Simulation summary

crystal & space group & system & method & result & lab value \\
\hline
In$_{4}$Al$_{2}$P$_{5}$As & #156 & +1.6% biaxial strain parallel to (0001) & GFN1-xTB (tight binding) & volume 25.1 Å^3/atom & - \\
H-phase Ti$_{2}$AlC & - & uniaxial strain ε = -3% along [1$\bar{1}$00] & DFT-r2SCAN & a-axis lattice constant 2.991 Å; cell parameter along the c axis 13.79 Å; theoretical density 4.118 g cm⁻³; mean NN distance 2.271 Å; minimum first-shell distance around C 2.069 Å; longest center-to-vertex distance in the C coordination polyhedron 2.102 Å & unstrained Ti2AlC (211 MAX phase, P63/mmc): density 4.1 g/cm³; unstrained Ti2AlC (P63/mmc): a = 3.058, c = 13.649 Å (polycrystal) \\